Calculated properties

Formula & Symmetry & Functional & Remark & Energy of mixing ΔE_mix (reference states: ScN and AlN, both in space group Fm-3m) [meV per atom] \\
\hline
ScAl3N4 & Pm-3m & HSE03 & doubtful: it includes the strain energy of another functional's geometry & 181.9 \\